{"compound": "dangling bond of N3≡Si• type near the GaN(11̄00)/Si₃N₄ interface", "system": "depth in a-Si₃N₄ = 4.5 Å, relative to interface 1", "method": "HSE06 hybrid DFT", "remark": "one site in one model; one charge is only metastable; this method missed its lab check", "ε(+1/0) − E_VBM, GaN [eV]": 3.24, "ε(+1/-1) − E_VBM, GaN [eV]": 3.22}